First-principles data

## GaAlAs2 (P-4m2) at a substitutional Cd doping level of 1.4×10²¹/cm³ (12.5% of Ga positions), chemically ordered alloy, periodic neutral impurities, r2SCAN lattice of the undoped host, spin-orbit coupling neglected
HSE06 on r2SCAN geometries results
remark: not checked against measurements
host-core-aligned shift of the valence band maximum (VBM) with doping: 0.177 eV
VBM spectral weight: 91 %
percentage contribution of cadmium to the valence band maximum (VBM): 4.7 %
ΔE_CBM (doped minus undoped, host cores aligned): 0.187 eV
spectral weight retained by the conduction band edge: 91 %
Cd share of the CB edge: 2.8 %

## Sb-doped Zn2SnO4 (P4122), 6.25% Sb_Zn, 1.5×10²¹ cm⁻³, ordered neutral dopants, site CN = 4 (O neighbors), undoped-host lattice (r2SCAN), site sym. 2, w/o SOC
LAK on r2SCAN geometries results
remark: not checked against measurements
host-core-aligned shift of the valence band maximum (VBM) with doping: -0.056 eV
VBM spectral weight: 95 %
percentage contribution of antimony to the valence band maximum (VBM): 0.1 %
ΔE_CBM (doped minus undoped, host cores aligned): 0.562 eV
spectral weight retained by the conduction band edge: 61 %
Sb share of the CB edge: 11 %

## Sb-doped CdTe (F-43m, 4.5×10²⁰ cm⁻³, 3.12% of Te sites substituted), periodically repeated neutral impurity, at the pure host's r2SCAN+rVV10 lattice constants, SOC not included
r²SCAN results
remark: not checked against measurements
host-core-aligned shift of the valence band maximum (VBM) with doping: 0.143 eV
VBM spectral weight: 84 %
percentage contribution of antimony to the valence band maximum (VBM): 14 %
ΔE_CBM (doped minus undoped, host cores aligned): 0.058 eV
spectral weight retained by the conduction band edge: 99 %
Sb share of the CB edge: 1.5 %

## R3m InGaZnO4 with S substituted for 1.56% of the O atoms (7.7×10²⁰ cm⁻³), Ga and Zn in separate layers, periodic neutral dopants, site beside 1 Ga and 3 Zn, undoped r2SCAN lattice, site symmetry 3m, no SOC
LAK on r2SCAN geometries results
remark: not checked against measurements; another form is close in energy, and other methods may prefer it
host-core-aligned shift of the valence band maximum (VBM) with doping: 0.172 eV
VBM spectral weight: 55 %
percentage contribution of sulfur to the valence band maximum (VBM): 19 %
ΔE_CBM (doped minus undoped, host cores aligned): 0.057 eV
spectral weight retained by the conduction band edge: 99 %
S share of the CB edge: 0.7 %